First-principles data

Calculations on electrons in Na2ZnGeO4 (Pc) with r²SCAN + SOC yield an absolute Seebeck coefficient S(T = 300 K) at doping level N = 1e+18 cm⁻³ of -370 μV K⁻¹, an absolute Seebeck coefficient S(T = 300 K) at doping level N = 1e+19 cm⁻³ of -182 μV K⁻¹ and an absolute Seebeck coefficient S(T = 300 K) at doping level N = 1e+20 cm⁻³ of -54 μV K⁻¹.

Calculations on electrons as charge carriers in SnHfO4 (Cmmm, No. 65) with HSE06 + SOC yield an absolute Seebeck coefficient S(T = 300 K) at doping level N = 1e+18 cm⁻³ of -362 μV K⁻¹, an absolute Seebeck coefficient S(T = 300 K) at doping level N = 1e+19 cm⁻³ of -176 μV K⁻¹ and an absolute Seebeck coefficient S(T = 300 K) at doping level N = 1e+20 cm⁻³ of -51 μV K⁻¹.

Calculations on positive charge carriers (holes) in BaSi7N10 (Pc, No. 7) with HSE06 + SOC yield an absolute Seebeck coefficient S(T = 300 K) at doping level N = 1e+18 cm⁻³ of 654 μV K⁻¹, an absolute Seebeck coefficient S(T = 300 K) at doping level N = 1e+19 cm⁻³ of 457 μV K⁻¹, an absolute Seebeck coefficient S(T = 300 K) at doping level N = 1e+20 cm⁻³ of 263 μV K⁻¹ and an absolute Seebeck coefficient S(T = 300 K) at doping level N = 1e+21 cm⁻³ of 93 μV K⁻¹.

Calculations on electrons in FeSi-type RuSi (P213) with r²SCAN + SOC (remark: The undoped crystal's own electrons and holes change the coefficient by 10 μV/K or more up to 10¹⁹ per cm³ at 300 K, up to 10²¹ at 600 K and up to 10²¹ at 900 K, and the second set's often at heavier doping and lower temperature too. Those values hang on the gap, and on giving electrons and holes the same relaxation time. HSE06 gives these bands a gap of 0.64 eV) yield an absolute Seebeck coefficient S(T = 300 K) at doping level N = 1e+18 cm⁻³ of -148 μV K⁻¹, an absolute Seebeck coefficient S(T = 300 K) at doping level N = 1e+19 cm⁻³ of -351 μV K⁻¹, an absolute Seebeck coefficient S(T = 300 K) at doping level N = 1e+20 cm⁻³ of -382 μV K⁻¹ and an absolute Seebeck coefficient S(T = 300 K) at doping level N = 1e+21 cm⁻³ of -192 μV K⁻¹.

With HSE06 + SOC, we obtain for holes in Ba2In2O5 (Ima2) an absolute Seebeck coefficient S(T = 300 K) at doping level N = 1e+18 cm⁻³ of 520 μV K⁻¹, an absolute Seebeck coefficient S(T = 300 K) at doping level N = 1e+19 cm⁻³ of 322 μV K⁻¹, an absolute Seebeck coefficient S(T = 300 K) at doping level N = 1e+20 cm⁻³ of 127 μV K⁻¹ and an absolute Seebeck coefficient S(T = 300 K) at doping level N = 1e+21 cm⁻³ of 16 μV K⁻¹.

Calculations on electrons as charge carriers in Y7LuO12 (I2_12_12_1, No. 24) with HSE06 + SOC yield an absolute Seebeck coefficient S(T = 300 K) at doping level N = 1e+18 cm⁻³ of -409 μV K⁻¹, an absolute Seebeck coefficient S(T = 300 K) at doping level N = 1e+19 cm⁻³ of -218 μV K⁻¹ and an absolute Seebeck coefficient S(T = 300 K) at doping level N = 1e+20 cm⁻³ of -70 μV K⁻¹.

With HSE06 + SOC, we obtain for positive charge carriers (holes) in BiLaO3 (R-3, No. 148) an absolute Seebeck coefficient S(T = 300 K) at doping level N = 1e+18 cm⁻³ of 673 μV K⁻¹, an absolute Seebeck coefficient S(T = 300 K) at doping level N = 1e+19 cm⁻³ of 475 μV K⁻¹, an absolute Seebeck coefficient S(T = 300 K) at doping level N = 1e+20 cm⁻³ of 281 μV K⁻¹ and an absolute Seebeck coefficient S(T = 300 K) at doping level N = 1e+21 cm⁻³ of 112 μV K⁻¹.

Calculations on electrons as charge carriers in wurtzite-stannite SnHgAg2Se4 with HSE06 + SOC yield an absolute Seebeck coefficient S(T = 300 K) at doping level N = 1e+18 cm⁻³ of -154 μV K⁻¹ and an absolute Seebeck coefficient S(T = 300 K) at doping level N = 1e+19 cm⁻³ of -58 μV K⁻¹.

With r²SCAN + SOC, we obtain for electrons in Al4CO4 (Cmc21) an absolute Seebeck coefficient S(T = 300 K) at doping level N = 1e+18 cm⁻³ of -375 μV K⁻¹, an absolute Seebeck coefficient S(T = 300 K) at doping level N = 1e+19 cm⁻³ of -187 μV K⁻¹ and an absolute Seebeck coefficient S(T = 300 K) at doping level N = 1e+20 cm⁻³ of -56 μV K⁻¹.

Calculations on electrons as charge carriers in Cu3CsO2 (P-3m1, No. 164) with HSE06 + SOC yield an absolute Seebeck coefficient S(T = 300 K) at doping level N = 1e+18 cm⁻³ of -537 μV K⁻¹, an absolute Seebeck coefficient S(T = 300 K) at doping level N = 1e+19 cm⁻³ of -341 μV K⁻¹, an absolute Seebeck coefficient S(T = 300 K) at doping level N = 1e+20 cm⁻³ of -167 μV K⁻¹ and an absolute Seebeck coefficient S(T = 300 K) at doping level N = 1e+21 cm⁻³ of -62 μV K⁻¹.

With r²SCAN + SOC, we obtain for electrons as charge carriers in AuBa2As (Fm-3m, No. 225) (remark: The undoped crystal's own electrons and holes change the coefficient by 10 μV/K or more up to 10¹⁹ per cm³ at 900 K, and the second set's often at heavier doping and lower temperature too. Those values hang on the gap, and on giving electrons and holes the same relaxation time. r2SCAN usually makes a gap too narrow. HSE06 gives these bands a gap of 0.86 eV) an absolute Seebeck coefficient S(T = 300 K) at doping level N = 1e+18 cm⁻³ of -466 μV K⁻¹, an absolute Seebeck coefficient S(T = 300 K) at doping level N = 1e+19 cm⁻³ of -272 μV K⁻¹, an absolute Seebeck coefficient S(T = 300 K) at doping level N = 1e+20 cm⁻³ of -105 μV K⁻¹ and an absolute Seebeck coefficient S(T = 300 K) at doping level N = 1e+21 cm⁻³ of -31 μV K⁻¹.

Calculations on electrons as charge carriers in C8H4N4O2Pb (C222_1, No. 20) with HSE06 + SOC (remark: The electrons are so heavy that they may hop rather than move in bands, which the calculation assumes) yield an absolute Seebeck coefficient S(T = 300 K) at doping level N = 1e+18 cm⁻³ of -714 μV K⁻¹, an absolute Seebeck coefficient S(T = 300 K) at doping level N = 1e+19 cm⁻³ of -515 μV K⁻¹, an absolute Seebeck coefficient S(T = 300 K) at doping level N = 1e+20 cm⁻³ of -316 μV K⁻¹ and an absolute Seebeck coefficient S(T = 300 K) at doping level N = 1e+21 cm⁻³ of -116 μV K⁻¹.